Simulation summary

* C1 Co2 S1 (No. 31), in the Co2CSe lattice: PBE near-Fermi-level density of states (DOS, window half-width ≈ 0.2 eV) 0.796 states/eV per atom
* Se8 Sn3 Ta1, two-dimensional crystal, biaxially strained in plane by +3%: PBEsol (remark: doubtful) near-Fermi-level density of states (DOS, window half-width ≈ 0.2 eV) 0.264 states/eV per atom
* Cu2 O4 Si1 Sn1 (No. 8): LDA+U near-Fermi-level density of states (DOS, window half-width ≈ 0.2 eV) 0.376 states/eV per atom
* L12 NbRu3, (001) biaxial strain, ε = -2.4%: PBE+D3(BJ) near-Fermi-level density of states (DOS, window half-width ≈ 0.2 eV) 1.093 states/eV per atom, Fermi velocity averaged over the Fermi surface 4.831 10⁵ m/s, strain energy Es 21.32 meV/atom, average in-plane normal stress (+ tensile, − compressive) -10.32 GPa
* Cd1 Pb1 S2 (No. 123), at p = 6 GPa: r2SCAN near-Fermi-level density of states (DOS, window half-width ≈ 0.2 eV) 0.105 states/eV per atom
* Au1 Ga2 Pb2 (No. 41): PBE near-Fermi-level density of states (DOS, window half-width ≈ 0.2 eV) 0.478 states/eV per atom
* BeHg2 (Amm2), on the lattice of BeZn2: TPSS near-Fermi-level density of states (DOS, window half-width ≈ 0.2 eV) 0.189 states/eV per atom
* Mo1 Re1 S3 Se1 (No. 156), at p = 6 GPa: PBE+D3(BJ) near-Fermi-level density of states (DOS, window half-width ≈ 0.2 eV) 0.522 states/eV per atom
* Cd2SeTe (R-3m): PBE near-Fermi-level density of states (DOS, window half-width ≈ 0.2 eV) 0.310 states/eV per atom, Fermi velocity averaged over the Fermi surface 4.461 10⁵ m/s
* C1 Ge3 (No. 186): RPBE near-Fermi-level density of states (DOS, window half-width ≈ 0.2 eV) 0.170 states/eV per atom
* Hf1 Mo1 S4 (No. 187): r2SCAN+D3(BJ) near-Fermi-level density of states (DOS, window half-width ≈ 0.2 eV) 0.190 states/eV per atom, G_Hill 26.86 GPa, E_VRH 68.45 GPa, C11 180.6 GPa, C12 68.21 GPa, C13 7.99 GPa
* TiTaGe2 (Cmmm), at 5 GPa: PBEsol near-Fermi-level density of states (DOS, window half-width ≈ 0.2 eV) 0.545 states/eV per atom